formula	space group	system	method	result
IrSiTe	No. 14	-	r²SCAN+rVV10	formation energy from the elements -0.55 eV/atom
AlNa₃P₂	No. 72	-	PBEsol	Γ-point frequency of the computational cell's topmost phonon branch 405.2 cm-1
PtTiGe	No. 189	-	r²SCAN-L	atomic volume 15.9 A^3/atom
GaIn₅As₆	No. 156	-	PET-MAD-S 1.6 (machine-learned potential)	formation energy from the elements -0.37 eV/atom
Ru₃Nb	No. 221	fixed NbNi₃ cell	r²SCAN+SOC	density of states N(E) averaged over approximately EF ± 0.2 eV 0.819 states/eV per atom
LuNbO4	P2/c	-	PBEsol	softest optical mode frequency at q = 0 (negative if unstable) 109.3 cm-1; mean electronic dielectric constant ε∞ 5.134; n_avg (long-wavelength limit, mean over directions) 2.266
Zn₂PtLa	No. 160	-	LDA (VWN)	density of states N(E) averaged over approximately EF ± 0.2 eV 0.615 states/eV per atom; mean Fermi velocity ⟨vF⟩ 4.477 10⁵ m/s
Zn₂Hg₂CdSe₅	No. 160	(0001) biaxial strain, ε = +3.6%	PET-OMAD-S (machine-learned potential)	atomic volume 27.2 A^3/atom